We ran PBEsol+DMFT on Sr-site Ba in Sr$_{2}$RuAlO$_{6}$ [Fm$\bar{3}$m] (1 out of 8) (remark: not the ground state) and found that its largest lasting moment of a d shell in the paramagnet is 2.307 μB and its largest instantaneous moment of a d shell is 2.631 μB. We ran PBEsol+DMFT on a neutral Al vacancy in Ni$_{2}$AlO$_{4}$ [I4$_{1}$/amd] (28-site supercell) and found that its largest lasting moment of a d shell in the paramagnet is 1.297 μB and its largest instantaneous moment of a d shell is 1.561 μB. We ran PBEsol+DMFT on the (100) surface plane of LaNi$_{2}$SnP [P4/nmm] (4.3 Å thick layer) and found that its largest lasting moment of a d shell in the paramagnet is 0.098 μB, its largest instantaneous moment of a d shell is 1.024 μB and its mass enhancement of the quasiparticles is 1.224. We ran PBEsol+DMFT on FeGa4 [Im-3m] and found that its largest lasting moment of a d shell in the paramagnet is 0.476 μB and its largest instantaneous moment of a d shell is 1.721 μB. We ran PBEsol+DMFT on P substituting for Ru in RuAl2 [Fddd] (1 in 8) and found that its largest lasting moment of a d shell in the paramagnet is 0.000 μB and its largest instantaneous moment of a d shell is 1.405 μB. We ran PBEsol+DMFT on a neutral Sr vacancy in SrMnP [P4/nmm] (24-site supercell) and found that its largest lasting moment of a d shell in the paramagnet is 1.729 μB and its largest instantaneous moment of a d shell is 2.487 μB. When PdNiCu [I4mm] is calculated with PBEsol+DMFT, the largest lasting moment of a d shell in the paramagnet is 0.516 μB and the largest instantaneous moment of a d shell is 1.026 μB. When glaserite-type Rb$_{3}$NaRu$_{2}$O$_{8}$ is calculated with PBEsol+DMFT, the largest lasting moment of a d shell in the paramagnet is 1.296 μB and the largest instantaneous moment of a d shell is 1.968 μB.